At the DD-RSH-CAM level, Cs2SrPb2Se4 (space group C2/m) ((001)-plane biaxial strain: -0.5%) shows a calculated lowest direct bandgap of 2.141 eV.